HfZrO4 [P2_1, monoclinic], Y atom occupying a Zr lattice site (YZr), alloy with ordered site occupancies / HSE06 / closest yttrium–oxygen distance, charge state +1: 2.14 Å / magnitude of the Y displacement from its lattice site for defect charge +1: 0.13 Å / closest yttrium–oxygen distance, charge state -1: 2.16 Å / magnitude of the Y displacement from its lattice site for defect charge -1: 0.04 Å